Simulation summary

r²SCAN+rVV10 predicts that a film of silver indium sulfide (101) on zinc germanium arsenide (101), lattice match 2 (remark: this method missed its lab check) has a valence band offset of the film with respect to the substrate of -0.32 eV and a conduction band offset of the film with respect to the substrate of -0.12 eV.

r²SCAN with spin–orbit coupling gives PdSn2Ti8 [C2/m, #12] a MAE/V of 0.071 MJ/m³ and an E_MCA of 0.011 meV per magnetic atom.